DFT results

compound  system  functional  remark  binding energy to a neighboring Ir vacancy (positive = attractive) [eV]  hopping barrier to a neighbouring vacant Ir site [eV]
Au on Ir's site in amorphous Ir45Ta55  mean over sites  PBEsol on r2SCAN geometries  not checked against measurements; a learned potential made the glass; only 2 sites gave a value; sites were chosen for an easy hop of the host's atom  0.12  0.88